{"formula": "wet-etch reaction in which aqueous HF2⁻ breaks the Si-Si bond of silicon modeled as a Si(OH)3-SiH3 cluster", "case": "1 further explicit water, etchant at 1 mol/L, associative path", "xc": "r²SCAN-D4/SMD//B3LYP-D4", "remark": "this method missed its lab check; the change with temperature is unreliable; with so few waters the separated reactants lie too high, so the etchant seems too reactive", "log10 of the Eyring rate per bond in s⁻¹ (80 °C, 1 mol/L of etchant)": 4.1}
{"formula": "CH2CHCHCH2O* + O* → CH2CHCHCHO* + OH* step on the (0001) surface of Ru", "xc": "RPBE//rev-vdW-DF2", "activation barrier from the separately adsorbed reactants [eV]": 1.68}
{"formula": "am-Al2O3 with a surface F concentration of 7.2 at./nm²", "case": "C atom (bonded to 3 H and C; C-C 1.54 Å; one of 2 alike) of intact adsorbed AlEt3, coverage 0.90 per nm²", "xc": "HSE06 ΔSCF on r²SCAN+rVV10 geometries", "remark": "its lab check passed, but had no case like this; one small patch, and a learned potential made the glass; the surface is metastable, as it has a lower form; partly dissociated, with a bond stretched by over 18%; a bond of the surface opens", "core-level C 1s binding energy (from the vacuum level of the adsorbate-free surface, calibrated to one measured line) [eV]": 290.40}
{"formula": "amorphous Al2O3 on amorphous In3GaZn2O8", "case": "O vacancy (charge +2; 2.8 Å into the amorphous In3GaZn2O8 from the interface; nearest its centre are Zn at 2.2 Å, O at 2.3 Å and Ga at 2.5 Å) in a stack", "xc": "PBEsol on HSE06 geometries", "remark": "atoms' shifts narrowly missed their lab check; one small model of the interface; includes a wider rearrangement of the stack; atoms move off their sites", "initial-state In 3d binding-energy shift caused by the defect (one atom 3.7 Å from the defect's centre, the lower in value of 2 sorts there) [eV]": 0.15, "initial-state In 3d binding-energy shift caused by the defect (one atom 3.7 Å from the defect's centre, the higher in value of 2 sorts there) [eV]": 0.31, "initial-state O 1s binding-energy shift caused by the defect (one atom 3.7 Å from the defect's centre, the lower in value of 2 sorts there) [eV]": -0.06, "initial-state O 1s binding-energy shift caused by the defect (one atom 3.7 Å from the defect's centre, the higher in value of 2 sorts there) [eV]": 0.59}
{"formula": "metathesis reaction GeH4 + SiH3N(CH3)2 → GeH3N(CH3)2 + SiH4 in the gas phase", "xc": "ωB97M-V//ωB97X-D3(BJ)", "remark": "not checked against measurements", "activation enthalpy at 298 K (from separated reactants, singlet path) [kJ/mol]": 139.8}
{"formula": "In3MgSr", "sg": "I-4m2", "case": "r2SCAN structure", "xc": "LAK + Boltzmann transport with a constant mean free path", "remark": "not checked against measurements", "transverse orbital magnetoresistance Δρ/ρ (averaged over three axes, with field times mean free path at 100 T nm) [%]": 0.94, "transverse orbital magnetoresistance Δρ/ρ (averaged over three axes, with field times mean free path at 1000 T nm) [%]": 31, "longitudinal orbital magnetoresistance Δρ/ρ (averaged over three axes, with field times mean free path at 100 T nm) [%]": 0.32, "longitudinal orbital magnetoresistance Δρ/ρ (averaged over three axes, with field times mean free path at 1000 T nm) [%]": 9.3}
{"formula": "H2O2-mediated Ge–O bond scission in the GeO2 model cluster Ge(OH)3-OGeH3 in water without cleavage of the etchant's O–O bond", "case": "3 further explicit waters, etchant at 1 mol/L, associative path", "xc": "ωB97M-V/SMD//B3LYP-D4", "remark": "this method missed its lab check; in ωB97M-V/SMD it lies below a neighboring minimum, so is no barrier from that side", "Gibbs energy of the third transition state relative to the separated reactants (H transfer, 25 °C) [kJ/mol]": 53.3}
{"formula": "AlCl3 on the bare (101) surface of anatase TiO2", "case": "coverage 0.86 per nm², intact", "xc": "HSE06-D3//r²SCAN+rVV10", "remark": "not checked against measurements; counts from the monomer, though the vapour can be largely dimers", "adsorption energy (negative if bound) [eV]": -2.86}